First-principles data

With r²SCAN, we obtain for an O atom (bonded to 1 In and 2 Zn at 1.89 to 2.06 Å) in amorphous In-Ga-Zn oxide (In:Ga:Zn = 2:1:1) (defect-free, quenched sample 7) (remark: such values missed their lab check; a learned potential made the glass) a quadrupole coupling C_Q of ¹⁷O of 3.82 MHz and a field-gradient asymmetry η of 0.38.